First-principles data

Calculations on a Zn atom (bonded to 6 O; to 5 O without the defect; 3.92 Å from the defect) at interstitial H (charge -1; as H on metal; nearest metals Zn at 1.7 Å, In at 2.0 Å, Zn at 2.7 Å, In at 2.8 Å and Zn at 2.9 Å) in amorphous In-Zn oxide (In:Zn = 1:2) with HSE06 on r²SCAN geometries (remark: such values missed their lab check; a learned potential made the glass; usually not the lowest form at this charge; includes a lasting rearrangement of the glass; the sign means little, as η is near 1) yield a nuclear quadrupole coupling constant C_Q of ⁶⁷Zn of -10.9 MHz. With PBEsol ΔSCF on r²SCAN+rVV10 geometries, we obtain for an F atom (in F6W; bonded to W, and to Al of the surface; one of 2 alike) of reacted WF6 (turned into F6OW (with O from the slab, on Al)) on (OH + H)/AlN(10-10) (one Al-OH bond per top Al, one N-H bond per top N) (adsorbate coverage of 1.08 per nm²) (remark: not checked against measurements; the surface is metastable, as it has a lower form; other products may be lower) an EB(F 1s) − EB(F 1s, F bonded to W in WF6 gas) of -2.91 eV.